## ReNCl4 (space group I4), neutral nitrogen-site vacancy (V_N), 24-site supercell, all Δμ = 0 relative to the elemental phases
rev-vdW-DF2 results
E_f: 0.12 eV

## Ga3Al3AsSb5 (space group P1), neutral aluminum-site vacancy (V_Al) (site 3 of 3), 24-site supercell, all Δμ = 0 relative to the elemental phases
DFT (LDA) results
remark: doubtful
E_f: 1.99 eV